DFT results

r²SCAN gives the OsAl₁₂ (100) surface [No. 204] a surface energy γ of 1.21 J/m².

r2SCAN+rVV10 predicts that the KH₄F₅ (100) surface [No. 125] has a surface energy γ of 0.23 J/m².

r2SCAN+rVV10 gives the RhBr₃ (001) surface [No. 12] a surface energy γ of 0.13 J/m².

r2SCAN+rVV10 gives the TlF (001) surface [No. 129] a surface energy γ of 0.17 J/m².